Computed values

Task: estimate the r2SCAN result for Ca2RhSn2 (space group C2/m, #12).
Answer: Ca-3d N(EF) per eV per Ca atom 0.37, Rh-4d N(EF) per eV per Rh atom 0.67, Sn-5s N(EF) per eV per Sn atom 0.031 and Sn-5p N(EF) per eV per Sn atom 0.62

Q: What does r2SCAN give for Ti6SiAs2 (space group P-62m)?
A: The Ti-3d N(EF) per eV per Ti atom is 0.43, the Si-3p N(EF) per eV per Si atom is 0.031, the As-4s N(EF) per eV per As atom is 0.002 and the As-4p N(EF) per eV per As atom is 0.032.